{"formula": "Li2CdSnTe4", "sg": "I-4", "xc": "mBJ", "calculated mBJ band gap [eV]": 1.61}
{"formula": "chalcopyrite-type ZnSnSb2", "xc": "mBJ", "calculated mBJ band gap [eV]": 0.48, "experimental value": "band gap 0.4 eV (chalcopyrite)"}
{"formula": "CaSnI4", "sg": "Pmma, no. 51", "xc": "mBJ", "calculated mBJ band gap [eV]": 1.62}
{"formula": "Tl2SeO3", "sg": "P321, no. 150", "xc": "mBJ", "calculated mBJ band gap [eV]": 3.37}